| formula | case | theory | remark | thermodynamic transition level ε(0/-1) relative to the 4H-SiC valence band maximum [eV] |
|---|---|---|---|---|
| near-interface C dangling bond backed by three Si, SiO2 on the polar faces of 4H-SiC, model 4 | 1.0 Å inside 4H-SiC from interface 2, SiO2/4H-SiC on the (000-1) C face | r2SCAN meta-GGA | one site in one model; the same calculation in HSE06 failed its lab check | 1.29 |